{"formula": "tetragonal Fe4IrNiSi2", "sg": "P-4m2, #115", "xc": "r2SCAN", "magnetic moment [μ_B/atom]": 1.3}
{"formula": "trigonal Cs3CmSb2O6", "sg": "P-3m1, #164", "xc": "r2SCAN shifted to the HSE06 gap", "E_onset (direct absorption, α = 1/μm) [eV]": 3.73, "theoretical absorption threshold measured from the band-gap energy [eV]": 0.08, "E_onset (direct absorption, α = 10/μm) [eV]": 4.13, "direct contribution to the absorption coefficient at 589 nm [per μm]": 0.00, "ideal solar cell efficiency for a 0.5 μm thick absorber with direct absorption only [%]": 0.4}